Crystal	Symmetry	System	Theory	Remark	Density of states within about 0.4 eV of the Fermi energy [states/eV per atom]
CuNi2Mo	#123	-	r2SCAN+rVV10	-	0.763
Al3Cu4Ir3	#2	-	hybrid DFT (HSE06)	-	0.273
ReMo2ZrS8	#25	substitutional Bi impurity at the Mo site (Bi_{Mo}) (site 2 of 2), 1-in-4 replacement	rVV10	-	0.434
La4CaSe5	#87	-	r2SCAN+D3(BJ)	-	0.496
BaSr2Mg	C2/m	-	DFT (r2SCAN)	-	1.078
Hf4C2SbTe	#187	substitutional B impurity at the C site (B_{C}), 1-in-8 replacement	DFT (r2SCAN)	-	0.337
Zn9Hf2Sc	#12	-	HSEsol	-	0.496
Sn3Ge11	#160	-	DFT (r2SCAN)	-	0.045
ZnAu2Pt	#119	neutral Pt-on-Au antisite defect (Pt_{Au}) (site 2 of 2), 32-site supercell	WC	-	0.286
BaCaRh2Ge2	P4mm	As substituting for Ge (site 2 of 2), 1 in 8	HSE12s	doubtful: the average over energy may be far from the value at the Fermi level itself, and can even change the other way	0.387
Sn4PtIrSr2	#38	-	BLYP	-	0.458
Ga4Pd3Ba	#123	substitutional Au impurity at the Pd site (Au_{Pd}) (8-fold site), 8.33% Au doping	r2SCAN+D3(BJ)-ATM	-	0.416